{"compound": "Sr4ZrN4 (strontium zirconium nitride)", "space_group": "P-1", "system": "H_i defect", "method": "the study of a defect in HSE06 (on r2SCAN+rVV10's structures)", "EA − E_VBM of the defect (HSE06) [eV]": 1.44, "min(ET − EV, EC − ET) for the deepest defect level in HSE06 [eV]": 0.35, "HSE06 donor level of Hi below the conduction band minimum [eV]": 0.35}